bare noncrystalline HfO$_{2}$, reaction Hf(NMe2)4 → Hf(NMe2)3* + NMe2* (Hf(NMe2)4 = tetrakis(dimethylamido)hafnium) at a full inhibitor layer of butanethiol (bound by BuSH → C4H9S* + H*; 0.8 per nm²), 1.19 nm² cell; r²SCAN+rVV10 (remark: an unconfirmed saddle; one patch of a glass that a learned potential made); Bader partial charge on the reacting O atom in the transition-state structure -1.35 e; Bader partial charge on the reacting N atom in the transition-state structure -1.24 e